Calculated properties

cubic calcium fluoride (111)/rhombohedral KPrTe2(0001) heterojunction by r²SCAN+rVV10 with HSE06 band edges (remark: 4f levels left out) => valence offset (film less substrate) -6.90 eV, conduction offset (film less substrate) 0.988 eV
cubic sodium selenide (111)/cubic zirconia(111) heterojunction by r²SCAN+rVV10 with HSE06 band edges => valence offset (film less substrate) 3.07 eV, conduction offset (film less substrate) 1.02 eV
orthorhombic Nb3B4(001) on a cubic YNiBi(100) substrate by r²SCAN+rVV10 (remark: this method failed a lab check: work of separation) => work of separation 2.77 J/m²
tetragonal titanium aluminide (101) deposited on orthorhombic RuGa2(010) by r²SCAN+rVV10 with HSE06 band edges (remark: this method failed a lab check: a barrier's change between two metals on one substrate) => electron barrier 0.629 eV, hole barrier -0.0396 eV
cubic strontium fluoride (111)/rhombohedral RbYS2(0001) heterojunction by r²SCAN+rVV10 with HSE06 band edges => valence offset (film less substrate) -6.77 eV, conduction offset (film less substrate) -0.921 eV
Pbam PbZrO3(001) on C2/m Ga2O3(100) by r²SCAN+rVV10 => work of separation 1.74 J/m², shortest distance across 1.94 Å, interface dipole -1.13 eV
CuZn(110) on a tantalum nitride (001) (rock salt structure) substrate by r²SCAN+rVV10 => contact angle 68.6 degrees, spacing 2.08 Å
BaS3 (P-421m) by HSE06 with spin-orbit coupling where it matters, averaged at 300 K, over all directions => mean hole mass in HSE06 1.70 mₑ
Ca3AlAs3 (Pnma) by r2SCAN meta-GGA => density 3.59 g/cm³, energy above competing phases -30 meV/atom, cohesive energy 3.90 eV/atom
P4/mmm K2PtCl4(001) on R-3c ZnCO3(10-14) by r²SCAN+rVV10 => work of separation 0.173 J/m², shortest distance across 2.77 Å, interface dipole -0.551 eV
tetragonal CuBS2(101)/cubic barium telluride (100) heterojunction by r²SCAN+rVV10 with HSE06 band edges => valence offset (film less substrate) 0.306 eV, conduction offset (film less substrate) 0.999 eV
P63/mmc Ru(10-10) on P-3m1 Ni2In3(01-11), fit 2 by r²SCAN+rVV10 => work of separation 3.27 J/m², shortest distance across 2.33 Å, contact potential 0.544 eV